Calculated properties

At the r²SCAN level, the N-B pair (N$_\text{i}$–B$_\text{Ga}$) in wurtzite GaN (space group P6$_3$mc, #186) (charge +3, Cs symmetry, local vibrational mode: the 3rd highest of 13) shows a Δω$_{harm}$ (¹⁴N → ¹⁵N at the defect N) of -24.2 1/cm. According to r²SCAN, the vacancy-N pair (Vac$_\text{O}$–N$_\text{O}$) in rutile GeO$_2$ (space group P4$_2$/mnm, #136) (charge -1, C1 symmetry, local vibrational mode: the only one) (remark: its lab check passed, but had no case like this) has a Δω$_{harm}$ (¹⁴N → ¹⁵N at the defect N) of -26.5 1/cm and a Δω$_{harm}$ (¹⁶O → ¹⁸O at a nearby O site) of -4.7 1/cm. According to r²SCAN, the Si-Al pair (Si$_\text{Y}$–Al$_\text{Y}$) in bixbyite Y$_2$O$_3$ (charge +1, C1 symmetry, local vibrational mode: the 2nd highest of 5, mainly a stretch of O-Si) (remark: its lab check passed, but had no case like this) has a ²⁸Si→³⁰Si isotope shift of the harmonic frequency for the defect's Si atom of -8.1 1/cm and a ¹⁶O → ¹⁸O isotope shift of the harmonic frequency for an O atom 1.69 Å from the defect Si atom of -25.7 1/cm. According to r²SCAN, the O-C pair (O$_\text{i}$–C$_\text{Ge}$) in diamond-cubic Ge (space group Fd$\bar{3}$m, #227) (at the measured lattice, charge 0, Cs symmetry, local vibrational mode: the 2nd highest of 5) has a harmonic wavenumber shift Δν on substituting ¹⁸O for ¹⁶O at the defect's oxygen site of -0.7 1/cm and a ¹²C→¹³C isotope shift of the harmonic frequency for the defect's C atom of -22.2 1/cm. According to r²SCAN, the Sr-N pair (Sr$_\text{Zr}$–N$_\text{O}$) in monoclinic ZrO$_2$ (space group P2$_1$/c, #14) (charge -1, at a 3-fold site of O, C1 symmetry, local vibrational mode: the only one, mainly a stretch of O-N) (remark: its lab check passed, but had no case like this; may lie within the host's longitudinal optical band) has a Δω$_{harm}$ (¹⁴N → ¹⁵N at the defect N) of -15.7 1/cm and a ¹⁶O → ¹⁸O isotope shift of the harmonic frequency for an O atom 1.52 Å from the defect N atom of -13.0 1/cm. At the r²SCAN level, N on As's site next to Zn on Ga's site in zinc-blende GaAs (space group F-43m) (charge -1, C3v symmetry, local vibrational mode: the highest of 2, 2-fold degenerate) shows a Δω$_{harm}$ (¹⁴N → ¹⁵N at the defect N) of -15.6 1/cm. At the r²SCAN level, the S-Na pair (S$_\text{O}$–Na$_\text{Zn}$) in wurtzite ZnO (space group P6$_3$mc, #186) (charge +3, C1 but nearly Cs symmetry, local vibrational mode: the highest of 6 found about its light atoms) (remark: its lab check passed, but had no case like this; further local modes may be missing) shows a harmonic isotope shift for ³²S → ³⁴S at the S atom of the defect of -6.9 1/cm. According to r²SCAN, the Si-C pair (Si$_\text{In}$–C$_\text{P}$) in zinc-blende InP (space group F$\bar{4}$3m, #216) (charge 0, C3v symmetry, local vibrational mode: the 3rd highest of 6 found about its light atoms, 2-fold degenerate) (remark: further local modes may be missing) has a ¹²C→¹³C isotope shift of the harmonic frequency for the defect's C atom of -0.7 1/cm and a ²⁸Si→³⁰Si isotope shift of the harmonic frequency for the defect's Si atom of -6.1 1/cm.